Calculated properties

Compound & Space group & Theory & K0 [GPa] & measured \\
\hline
hcp Co & P6_3/mmc & EAM (force field) & 195 & bulk modulus = 190.4 GPa (hexagonal, single crystal, 298 K, Reuss value from single-crystal elastic constants) \\